Calculated properties

crystal, symmetry, functional, result
LiNbO3-type ZnGeO3, R3c, r2SCAN meta-GGA, formation energy -1.73 eV/atom
Cs2LiIrO6 (cesium lithium iridium oxide), Fm-3m, SOGGA11-X, calculated band gap 3.14 eV